Computed values

formula  case  method  remark  work function of the uncoated surface [eV]
(100) face of bare copper  ordered monolayer of the sulfonic acid C18H38O3S (R-SO3H → RSO3* + ½ H2, R = octadecyl), 3.94 molecules per square nanometre, with 1 in the computational cell  optB88-vdW on rev-vdW-DF2 geometries  not checked against measurements; noisy by about 0.05 eV  4.88
unmodified TiN (100) surface  ordered monolayer of the amine C6H7N (R-NH2 → RNH2*, R = phenyl), 4.48 molecules per square nanometre, with 2 in the computational cell  optB88-vdW on rev-vdW-DF2 geometries  not checked against measurements; noisy by about 0.05 eV  3.19